DFT results

MnFeGe (P63/mmc), +0.5% biaxial strain in the (0001) plane
functional: DFT-PBEsol
a-axis length: 4.063 Å
c: 4.941 Å
density ρ: 8.625 g/cm³
mean distance to the closest neighbouring atom: 2.387 Å
shortest Fe–X distance (X in the first shell): 2.346 Å
longest center-to-vertex distance in the Fe coordination polyhedron: 2.651 Å
measured: unstrained MnFeGe (MnGeNi type, hexagonal, P63/mmc): a = 4.104, c = 5.223 Å